Simulation summary

Crystal  Symmetry  Case  experiment  Method  Remark  Result
tetragonal tungstic oxide  P4/ncc  (100) facet, thickness t = 5.3 Å  -  DFT-PBE  -  IP 8.37 eV
PbS (lead sulphide)  P63mc  (10-10) facet, thickness t = 14.2 Å  -  PW91  doubtful: it includes the strain energy of another functional's geometry  surface energy σ 0.29 J/m2
TaNbAsP  Imm2  -  -  DFT-PBEsol  -  formation energy from the elements -0.87 eV per atom
Ba2OI2  Ibam  -  -  MACE-MPA-0 (machine-learned potential)  -  formation energy from the elements -2.34 eV per atom
Na2SeO4 (sodium selenate)  Fddd  -  formation enthalpy -258 kcal/mol (298 K)  DFT (LDA)  -  formation energy from the elements -1.60 eV per atom
SnGeN2  Ima2  -  -  HSE06@PBE  -  calculated energy gap 1.32 eV
InAlN2  P3m1  (11-20) facet, thickness t = 6.6 Å  Al0.5In0.5N (alloy, wurtzite, P63mc): optical gap 2.56 eV (film, sputtered on sapphire, degenerate n-type 10^20-10^21 cm-3, Burstein-Moss shifted)  HSE06@PBE  -  calculated energy gap 1.91 eV
InAl4P3As2  R3m  (11-20) facet, thickness t = 6.0 Å  -  LAK  -  IP 5.72 eV